Calculated properties

Si substituting for Co at the coincidence interface of B20 CoSi(001) with Ti(0001), substituting for Co 1.1 Å from the interface plane, one antisite atom per 1.15 nm², matched at 6:15 surface cells, rotated by 0°, Ti strained by 3.4% and -0.5% by r²SCAN (remark: not checked against measurements; an idealized interface, with no sites tried inside the Ti; the partner has distorted; a lower, rearranged form isn't counted; may not be fully relaxed; the host has moments that may be an artifact; the interface was relaxed in a higher electronic state) → E_seg relative to a substitutional site in bulk CoSi (negative if bound) -1.88 eV
substitutional Cl on Co sites at the CoSi(001)/TiN(111) interface (B20 CoSi, Ti-terminated TiN), substituting for Co 0.3 Å from the interface plane, one solute atom per 1.15 nm², matched at 6:15 surface cells, rotated by 0°, TiN strained by 1.5% and -2.4% by r²SCAN (remark: not checked against measurements; an idealized interface, with no sites tried inside the TiN; the host has moments that may be an artifact; the interface was relaxed in a higher electronic state; the solute relaxes over 1 Å off that site) → E_seg relative to a substitutional site in bulk CoSi (negative if bound) -3.77 eV